{"formula": "α-cristobalite SiO2(101) with a single-silanol density of 4.9 nm⁻²", "case": "band of the C-H stretch of CH bonded to two C and Ru (5 modes per cell) at the reacting site before the step O-Ru(C5H5)* + H2O + H2O → O-Ru(OH)* + CpH + H2O (earlier: RuCp2 binds at O-H and loses Cp as CpH), 1.6 nm² cell", "xc": "r2SCAN+rVV10", "remark": "such values missed their lab check in r2SCAN+rVV10", "harmonic freq. (intensity-weighted avg.) [cm^-1]": 3210, "anharmonic vibrational frequency in the Morse approximation [cm^-1]": 3084, "harmonic vibrational frequency upon H-to-D isotopic substitution [cm^-1]": 2379}